Calculated properties

Task: estimate the GGA-PBEsol result for Nb$_{2}$BiTaLi$_{4}$O$_{12}$ (space group R3, #146).
Answer: average volume per atom 11 Å^3/atom